DFT results

r2SCAN gives YBiMg2O6 (R3) (remark: without LO-TO splitting) a maximum zone-center phonon frequency (no LO-TO splitting) of 622 cm^-1.
r2SCAN+U gives double perovskite TaFeCa2O6 (remark: without LO-TO splitting) a maximum zone-center phonon frequency (no LO-TO splitting) of 813 cm^-1.
r2SCAN gives WZn2SrN4 (No. 121) (remark: without LO-TO splitting) a maximum zone-center phonon frequency (no LO-TO splitting) of 895 cm^-1.
r2SCAN+U predicts that Ce2LiHO3 (No. 71) (remark: without LO-TO splitting) has a maximum zone-center phonon frequency (no LO-TO splitting) of 1409 cm^-1.
r2SCAN+U predicts that KLi3FeC6O12 (No. 15) (remark: without LO-TO splitting) has a maximum zone-center phonon frequency (no LO-TO splitting) of 1705 cm^-1.
r2SCAN+rVV10 gives SnGa2MgAs4 (No. 121) (remark: without LO-TO splitting) a maximum zone-center phonon frequency (no LO-TO splitting) of 330 cm^-1.
r2SCAN+rVV10 predicts that Sb3O2F5 (No. 13) (remark: has imaginary modes; without LO-TO splitting) has a maximum zone-center phonon frequency (no LO-TO splitting) of 732 cm^-1.
r2SCAN gives spinel Cr4FeCuS8 (remark: without LO-TO splitting) a maximum zone-center phonon frequency (no LO-TO splitting) of 385 cm^-1.
r2SCAN predicts that Al2SrO4 (No. 40) (remark: has imaginary modes; without LO-TO splitting) has a maximum zone-center phonon frequency (no LO-TO splitting) of 932 cm^-1.
r2SCAN gives NaHF2 (No. 166) (remark: without LO-TO splitting) a maximum zone-center phonon frequency (no LO-TO splitting) of 1426 cm^-1. When it is measured, the highest zone-centre phonon is 1500 cm⁻¹ (A2u, HF2 asymmetric stretch, broad band, vibrational and neutron spectroscopy).
r2SCAN+U gives MoInMnF6 (No. 163) (remark: without LO-TO splitting) a maximum zone-center phonon frequency (no LO-TO splitting) of 494 cm^-1.
r2SCAN+rVV10 gives NpCl4 (No. 141) (remark: without LO-TO splitting) a maximum zone-center phonon frequency (no LO-TO splitting) of 319 cm^-1.